compound  system  theory  remark  dTS(C–C) of the breaking bond [Å]  imaginary frequency of the transition state (magnitude, rigid slab) [1/cm]  total net Bader charge of the adsorbed species in the TS geometry [e]  ZPE(TS) − ZPE(reactant state) [eV]
the reaction CCHCHCHC* → CHCHCHC* + C* on Ru(0001) precovered with 9.8 O per nm²  1.02 nm² cell  rev-vdW-DF2  the barrier may be too low, as DFT didn't follow the whole path  2.42  162  -0.84  -0.05